Simulation summary

C15 NbCr2 [Fd-3m], Mo substituting for Cr, 1 in 16; DFT-LDA (remark: doubtful: it includes the strain energy of another functional's geometry); substitution energy 0.35 eV
monoclinic ordered Hf0.5Ti0.5GeSi (100) surface [C2, No. 5], d_slab = 6.5 Å; DFT (PBEsol); surface energy 1.80 J/m²
monoclinic ordered Sn0.25Ge0.375Si0.375 [Pm, No. 6]; DFT-LDA; density of states within about 0.4 eV of the Fermi level 0.105 states/eV per atom
tetragonal CaBiS2F [P4/nmm, No. 129], two-dimensional structure, layer number N = 1; r2SCAN+D3(BJ)-ATM; cleavage energy 0.51 J/m²